Computed values

We ran transition-state theory on r²SCAN+rVV10 (no better than guessing on published processes) on the initial uptake of bis(ethylcyclopentadienyl)ruthenium after the inhibitor butyltrihydroxysilane (100 Pa; a layer with a one-molecule gap in each cell wherever it stays) on clean TiN(100) versus NH2/NH-terminated amorphous Si3N4 (4.3 and 4.3 nm⁻², respectively) (precursor pressure at the surface 10 Pa) (remark: this method missed its lab check on sticking probabilities; first steps on ideal surfaces, not a film's selectivity; one patch of a glass that a learned potential made; the limits are for a further step that takes 1 s or no time; the slab has a lower form; this approach missed its lab check on selectivity; uptake on Si3N4 may be too high; uptake on TiN(100) may be too low) and found that its lower-bound estimate of the decadic logarithm of the uptake-rate ratio of TiN(100) to Si3N4 at 150 °C is -51.8 and its upper bound of the log10 uptake-rate ratio of TiN(100) to Si3N4 at 150 °C is -49.2.